Calculated properties

Task: estimate the r2SCAN+rVV10 result for single Pb adatom on suspended monolayer 1H (trigonal prismatic) MoS$_2$ with one Mo site occupied by Nb (as adsorbed).
Answer: Bader charge of Pb 0.74 e, Hirshfeld moment of Pb 0.69 μB, net spin moment 1 μB and shortest Pb-S distance 2.72 Å

Task: estimate the r2SCAN result for C substituting for Si at the coincidence interface of C54 TiSi2(001) with N-terminated TiN(111) (substituting for Si 3.9 Å from the interface plane, one solute atom per 1.38 nm², matched at 7:19 surface cells, rotated by 4.2°, TiN strained by -3.1% and -3.6%, with a the shortest axis and c the longest) (remark: not checked against measurements; an idealized interface, with no sites tried inside the TiN; the solute relaxes over 1 Å off that site).
Answer: segregation energy from its most stable form, off the lattice sites beside an empty Si site, in bulk TiSi2 (negative if bound) -2.37 eV

Task: estimate the DD-PBE0 on r2SCAN geometries result for interstitial Ag in amorphous ZrSiO$_4$ (q = +1, midgap Fermi level, mean over the most stable site in each supercell) (remark: not checked against measurements; a learned potential made the glass).
Answer: solution energy (against a free Ag atom) -2.20 eV

Task: estimate the PBE0-D3(BJ)/SMD//B3LYP-D4 result for aqueous-phase Si–N bond breaking by HF in silicon nitride modeled by the Si(NH$_2$)$_2$(OH)-NHSiH$_3$ cluster (4 additional explicit water molecules, 1 M etchant, associative mechanism) (remark: this method missed its lab check).
Answer: Gibbs energy of the third intermediate relative to the separated reactants (adduct, 25 °C) -9.7 kJ/mol, Gibbs energy of the fourth transition state relative to the separated reactants (Si-N breaks, 25 °C) -0.4 kJ/mol and Gibbs energy of the product complex relative to the separated reactants (25 °C) -64.3 kJ/mol

Task: estimate the r2SCAN+rVV10//rev-vdW-DF2 result for dissociation of adsorbed SiH$_2$I$_2$ into SiH$_2$I* and I* on Si-terminated TaSi$_2$(10-12) bearing 3.9 N(CH$_3$)$_2$ per nm² (1.53 nm² surface supercell) (remark: the same calculation in rev-vdW-DF2 missed its lab check on clean surfaces' barriers; an adsorbed state may be short-lived; it may split as it lands; the layer rearranges into a higher form than its reference, and a lower one may exist; only an estimate, as no saddle converged).
Answer: activation barrier from the adsorbed reactant 0.78 eV

Q: What does r2SCAN give for a V_N–2H complex near the Al$_2$O$_3$/Al$_{0.25}$Ga$_{0.75}$N(0001) interface (1.5 Å deep in Al$_{0.25}$Ga$_{0.75}$N, interface 1, Ga-face (0001) Al$_{0.25}$Ga$_{0.75}$N/Al$_2$O$_3$) (remark: one site in one model; the defect moves or rebonds away from this site; includes a wider rearrangement of the stack; a lower state of another sort isn't counted; an unsure charge correction; the passivant doesn't stay bonded at the defect; its depth differs with its charge; not checked against measurements)?
A: The binding energy (positive if bound) relative to 2 free H atoms (Fermi level at the VBM of Al0.25Ga0.75N) is 6.05 eV.

Task: estimate the r2SCAN ΔSCF on HSE06 geometries result for a Hf atom (bonded to 5 O at 1.94 to 2.35 Å; 1.9 Å from the defect's centre; 1.3 Å into the monoclinic HfO2 from the interface) at an O vacancy (charge -1; spin moment 1 μB; 2.5 Å into the monoclinic HfO2 from the interface) in a stack of monoclinic HfO2(001) on amorphous SiO2 (remark: atoms' shifts narrowly missed their lab check; one small model of the interface; the mean of any spin-split line; the frozen core made Hf's shifts 21% too large in test molecules).
Answer: core-level Hf 4f binding-energy shift (relative to the mean line inside the monoclinic HfO2 without the defect) -1.90 eV

Q: What does RPBE ΔSCF on r2SCAN+rVV10 geometries give for an N atom (bonded to 2 C and Si) of intact adsorbed SiMe(NMe2)3 on clean (111) surface of copper (at a coverage of 1.14/nm²) (remark: its lab check passed, but had no case like this; the hole is probably overscreened in this small cell; a charge-transfer final state, so the main line may lie higher)?
A: The core-level N 1s binding energy (from the Fermi level, calibrated to one measured line) is 399.82 eV.

Q: What does PBEsol on HSE06 geometries give for the vanadium interstitial adjacent to an Au substitutional in silicon (charge +1, spin 1/2, about C2v symmetry, nucleus: Si with 4 Si at 2.36 to 2.37 Å, 7.07 Å from the atom with the most spin, mean of 2 alike) (remark: the ground state is unsure; may be spin-contaminated)?
A: The net spin on the atom (in its Voronoi cell) is -0.021 electrons.

Q: What does dielectric-dependent range-separated hybrid r2SCAN give for an adatom of K on free-standing pentagonal monolayer PdSe$_2$?
A: The most stable charge with Fermi level in mid gap is 1 e, the highest stable charge is 1 e and the lowest stable charge is -1 e.

Q: What does r2SCAN give for C on O's site next to interstitial H in bixbyite In2O3 [Ia-3] (net spin 1 μB at charge +2 and 0 μB at charge +1) (remark: it has rearranged away from the named sites; one charge is never the lowest (negative U); the host also self-traps holes; such energies were too low in their lab check)?
A: The vertical emission energy if radiative (hole capture at charge +1) is 0.56 eV.

Q: What does HSE06 band edges on the r2SCAN+rVV10 line-up give for an MFM capacitor at V = 0 (film: Pca21 HfO$_2$ (001), both electrodes: Mo (110)) (8 cation planes thick, bcc Mo strained to fit the film, abrupt single-domain model, polarization counted from cubic fluorite, with 1/2 O removed and 1/2 N added for each outermost cation at its top interface, polarized away from the top interface) (remark: this method missed its lab check)?
A: The electron barrier (interface that the polarization points away from) is 2.52 eV, the electron barrier (interface that the polarization points toward) is 2.79 eV, the hole barrier (interface that the polarization points away from) is 3.63 eV and the hole barrier (interface that the polarization points toward) is 3.36 eV.

Q: What does HISS give for the Ta interstitial in beta-silicon nitride [P6$_3$/m, #176] (total magnetization (μB): 3 for q = +2, 2 for q = +1)?
A: The mass-weighted displacement ΔQ between the charge states (+2/+1) is 0.93 amu^½ Å and the largest displacement of an atom between the charge states (+2/+1) is 0.08 Å.

Task: estimate the DD-PBE0 on HSE06 geometries result for a Lu dopant on a Hf site in hafnium oxide [Pca2$_1$, #29] (charge 0, spin 1/2, about C1 symmetry, nucleus: Hf with 7 O at 2.03 to 2.24 Å, 2.24 Å from the atom with the most spin) (remark: a lower, rearranged state exists; the defect's images may have set the spin's place; the electron may be partly the host's own; the isotropic part lacks core polarization).
Answer: isotropic ¹⁷⁷Hf hyperfine coupling a -7.63 MHz and axial ¹⁷⁷Hf hyperfine coupling b (A∥ = a + 2b) 0.41 MHz

Task: estimate the r2SCAN result for an O atom (bonded to 1 Ga and 2 Zn; 3.34 Å from the defect) at an O vacancy (charge +2; the missing O was bonded to 1 Ga and 3 Zn; nearest metals Ga at 2.1 Å, Zn at 2.7 Å, Zn at 2.8 Å, Zn at 2.9 Å and Ga at 3.2 Å) in amorphous Ga-Zn-O with Ga:Zn = 1:1 (remark: not checked against measurements; a learned potential made the glass; includes a lasting rearrangement of the glass; without the cell's charged background, about 0.2 eV higher per unit of positive charge; with the core hole its sign may differ).
Answer: initial-state O 1s binding-energy shift (relative to its element's mean in the defect-free film) -0.26 eV and initial-state O 1s binding-energy shift (relative to the same atom without the defect) 0.35 eV

Q: What does harmonic transition-state theory on rev-vdW-DF2 give for the decomposition of MoH$_2$* into MoH* and H* over the Mo/Si-terminated (110) facet of MoSi$_2$ in its tetragonal phase (remark: this method missed its lab check on barriers)?
A: The log10 of the forward rate constant in s⁻¹ (200 °C) is 3.4, the log10 of the forward rate constant in s⁻¹ (300 °C) is 5.2, the log10 of the forward rate constant in s⁻¹ (400 °C) is 6.4 and the log10 of the backward rate constant in s⁻¹ (300 °C, per site at unit coverages) is 11.2.

Task: estimate the PBEsol ΔSCF on r2SCAN+rVV10 geometries result for a surface O atom (bonded to 3 Al, and to Hf of the adsorbate; 1.9 Å below the adsorbate-free surface's top heavy atom) beside intact adsorbed Hf(OiPr)4 on amorphous Al$_2$O$_3$ with 7.2 OH groups/nm² (at a coverage of 0.45/nm²) (remark: its lab check passed, but had no case like this; one small patch, and a learned potential made the glass; the surface is metastable, as it has a lower form).
Answer: core-level O 1s binding energy (from the vacuum level of the adsorbate-free surface, calibrated to one measured line) 535.81 eV and core-level O 1s binding-energy shift (relative to the substrate's own line) -0.23 eV

Task: estimate the HSE06 on r2SCAN geometries result for an O atom (bonded to 3 In; to 4 In without the defect; 3.38 Å from the defect) at an O vacancy (charge +2; the missing O was bonded to 2 In and 1 Zn; nearest metals Zn at 1.7 Å, In at 2.5 Å, In at 2.6 Å, In at 3.4 Å and In at 3.5 Å) in amorphous oxide with a metal composition of In:Ga:Zn = 10:1:1 (remark: such values missed their lab check; a learned potential made the glass).
Answer: quadrupole coupling C_Q of ¹⁷O 5.54 MHz

Q: What does RPBE on rescaled r2SCAN geometries give for the P interstitial in molybdenum mononitride [Pnma, #62] (P_N plus the kicked-out N atom, p_PH$_3$ = p_H$_2$ = 1 bar, competing compounds not considered) (remark: not checked against measurements; the defect's cell may have distorted, which slightly raises its energy; the small cell strains the interstitial, raising its energy)?
A: The log10 of the solubility in P atoms per host atom (100 °C) is -57.7, the log10 of the solubility in P atoms per host atom (400 °C) is -31.9 and the log10 of the solubility in P atoms per host atom (800 °C) is -19.7.

Task: estimate the r2SCAN result for Si dangling bond with two Si and one O back bonds near the Si(001)/Al$_2$O$_3$ interface (0.6 Å into the Si from interface 1, the upper (001) face of Si against Al2O3, total charge 0, reaction: Si-H + NH3 → Si-NH2 + H2) (remark: one path at one site in one model; the bonds that change differ from those named; the products have a lower arrangement; not checked against measurements).
Answer: energy of the final state relative to the neutral passivated site alone and NH3 in the gas 0.66 eV

Q: What does HSE06 + one-dimensional multiphonon theory give for a Ru dopant on a Ti site in tetragonal strontium titanate [I4/mcm, #140] (total magnetization (μB): 2 for q = 0, 1 for q = -1) (remark: the carrier changes its orbital on the way; depends on the cell's size; may include a distortion of the host itself; from an extrapolated curve; other routes probably dominate; such values missed their lab check badly, and real capture can be far faster)?
A: The direct multiphonon capture cross-section at 300 K (hole capture at charge -1) is 1.4e-20 cm², the direct multiphonon capture cross-section at 150 K (hole capture at charge -1) is 7.6e-21 cm², the direct multiphonon capture cross-section at 450 K (hole capture at charge -1) is 4.6e-20 cm², the direct multiphonon capture coefficient at 300 K (hole capture at charge -1) is 9.2e-14 cm³/s and the activation energy of the capture cross-section near 300 K (hole capture at charge -1) is 0.06 eV.

Q: What does r2SCAN+rVV10 give for polar orthorhombic (Pca21) Hf0.5Zr0.5O2 with Y on 12.5% of the cation sites and Mo on 6.25% of the cation sites (stress-free, one quasi-random Hf13Zr13Y4Mo2O64 cell) (remark: not checked against measurements)?
A: The Hill bulk modulus is 186 GPa and the Hill shear modulus is 97 GPa.

Task: estimate the PBEsol on r2SCAN geometries result for P-for-Zr substitution in amorphous Zr$_{41}$Si$_{11}$N$_{48}$ (averaged over sites) (remark: not checked against measurements; a learned potential made the glass).
Answer: substitution energy (against bulk P and bulk Zr) 3.53 eV

Task: estimate the harmonic transition-state theory on optB88-vdW//rev-vdW-DF2 result for the reaction Ru(C6H6)(chd)* + O* → Ru(cyclo[CCHCHCHCHCH])(chd)* + OH* on Ru(10-11) (chd: 1,3-cyclohexadiene) (remark: the same calculation in rev-vdW-DF2 missed its lab check on barriers).
Answer: log10 of the forward rate constant in s⁻¹ (200 °C, per site at unit coverages) 0.2, log10 of the forward rate constant in s⁻¹ (300 °C, per site at unit coverages) 2.5 and log10 of the forward rate constant in s⁻¹ (400 °C, per site at unit coverages) 4.1

Q: What does ωB97M-V/SMD//B3LYP-D4 give for the first intermediate in the aqueous cleavage of the Ta-N bond of TaO(OH)2-NHTaO(OH)2 (a cluster model of the oxidised surface of a nitride of Ta) by HO2⁻ (keeping its O-O bond) (3 further explicit waters, etchant at 1 mol/L, a path on which the metal first binds the new group; at this point: with the bond whole and a new group other than water on the metal)?
A: The Ta-N Wiberg bond order (bond to the leaving group) is 0.46, the intrinsic atomic orbital charge on the central Ta is 1.87 e and the intrinsic atomic orbital charge on the leaving N is -0.97 e.

Q: What does HSE06 on r2SCAN geometries give for an O atom (bonded to 1 In and 2 Ga; to 2 In and 2 Ga without the defect; 2.50 Å from the defect) at an O vacancy (charge +2; the missing O was bonded to 3 In; nearest metals In at 2.0 Å, In at 2.3 Å, In at 2.4 Å, Ga at 3.1 Å and Ga at 3.4 Å) in amorphous oxide with a metal composition of In:Ga:Zn = 3:2:1 (remark: such values missed their lab check; a learned potential made the glass)?
A: The quadrupole coupling C_Q of ¹⁷O is 4.67 MHz.

Q: What does PBEsol on HSE06 geometries give for Al on Mg's site next to interstitial H in MgO [Fm-3m] (charge +1, spin 1/2, about Cs symmetry, nucleus: Mg with 1 H at 1.87 Å and 6 O at 2.07 to 2.20 Å, 1.87 Å from the atom with the most spin, mean of 2 alike) (remark: this charge is never the stable one; the isotropic part lacks core polarization)?
A: The isotropic ²⁵Mg hyperfine coupling a is 0.29 MHz and the axial ²⁵Mg hyperfine coupling b (A∥ = a + 2b) is -0.68 MHz.

Task: estimate the r2SCAN result for an H atom (neighbours Zn at 1.72 Å (which has 4 O), In at 1.96 Å (5 O); nearest O at 2.58 and 2.58 Å) at an O vacancy with one H 4.4 Å away (charge +1; as H on metal; the missing O was bonded to 2 Ga and 1 Zn; the metals nearest to the vacant site are Ga at 1.8 Å, Ga at 2.0 Å, Zn at 2.7 Å, Zn at 2.9 Å and Zn at 3.2 Å) in a-InGaZnO$_4$ model prepared by cooling at 3 K/ps (remark: such values missed their lab check, which had only other elements; a learned potential made the glass).
Answer: quadrupole coupling C_Q of ²H 0.035 MHz and field-gradient asymmetry η 0.63

Q: What does r2SCAN give for a Li dopant on a Zn site adjacent to an Al dopant on a Zn site in zinc oxide (charge 0, Cs symmetry, local vibrational mode: the 4th highest of 10, mostly of atoms other than the defect's Al and Li)?
A: The share of the mode's kinetic energy (on an O 1.80 Å from the defect's Al, the higher in share of 2 such) is 0.36, the share of the mode's kinetic energy (on an O 1.80 Å from the defect's Al, the lower in share of 2 such) is 0.23, the share of the mode's kinetic energy (on an O 1.79 Å from the defect's Al) is 0.22, the share of the mode's kinetic energy (on an O 1.76 Å from the defect's Al) is 0.10 and the share of the mode's kinetic energy (on the defect's Al) is 0.04.

Q: What does r2SCAN+rVV10 give for the reaction Zn(C2H5)2(g) + H* → ZnC2H5* + C2H6(g) (exchange with a surface group; the molecule's C atom bonds to the surface group's H atom, and the rest of the molecule stays on the surface) at a surface P atom on H-capped (2×2) In$_{0.5}$Ga$_{0.5}$P(001) (singly H-terminated dimers, 1.28 nm² in-plane cell) (remark: its k-points omit Γ, so the gap may be too wide; one random arrangement of the alloy)?
A: The calculated gap of the thin slab with its surface states (before the step) is 1.74 eV, the calculated gap of the thin slab with its surface states (at the transition state) is 1.73 eV and the calculated gap of the thin slab with its surface states (after the step, with any gaseous product gone) is 1.69 eV.

Task: estimate the HSE06+D3(BJ) result for an O vacancy near the a-SiO$_2$/monolayer-MoS$_2$ interface (z = 1.8 Å into a-SiO$_2$ (z = 0 at interface 1), bonding neighbors: 2 Si) (remark: one site in one model; a metastable level; includes a wider rearrangement of the stack; not converged with the cell's size; this method missed its lab check; includes rebonding).
Answer: mass-weighted displacement ΔQ between the charge states (+2/+1) 7.8 amu^½ Å

Task: estimate the B2GP-PLYP-D3(BJ)//ωB97X-D3(BJ) result for the gas-phase dissociative ionization e⁻ + YCp2(SH) → YCp2⁺ + SH + 2 e⁻ (remark: not checked against measurements).
Answer: thermochemical threshold energy at 0 K 9.06 eV